Simulation summary

formula, case, method, remark, I-Si bond length within the adsorbate [Å], longest Si-H bond length within the adsorbate [Å]
SiH2I2 adsorbed on Si-terminated PtSi(011) (axes b < a < c) precovered with 6.3 I per nm², 1.58 nm² surface supercell, rev-vdW-DF2, the surface itself rearranges, 2.46, 1.49